[HSE06+D3(BJ)] C₁₄H₁₂O₈S₄ [P1̄, no. 2], at a pressure of 3 GPa (remark: doubtful): effective mass of electrons = 3.40 mₑ
[MS2] BiSbTe₃, 2D sheet, uniaxially strained by +4% along a shortest lattice vector: VBM depth below vacuum = 5.23 eV
[PET-OMat-S (machine-learned potential)] Sb₂MoO₆ [Aea2, no. 41] (remark: without LO-TO splitting): top zone-centre optical mode = 883 cm-1
[MACE-MPA-0 (machine-learned potential)] NaCdSi [P4/nmm]: bulk elastic modulus = 33 GPa
[r²SCAN] TiGaF₆ [R3̄, no. 148]: volume per atom = 12.4 A^3/atom
[WC] Y₂SiCrO₈ [I4̄, no. 82], at a pressure of 6 GPa: calculated energy band gap = 0.96 eV
[PBEsol] Ti₂Si₂O₇ [C2/m, no. 12]: volume per atom = 10.9 A^3/atom
[HSE06] Ni7Ga [I4/mmm]: density of states within about 0.2 eV of the Fermi energy = 0.248 states/eV per atom, spin polarisation near the Fermi level = -3.35 %, largest on-site spin moment = 1.015 μ_B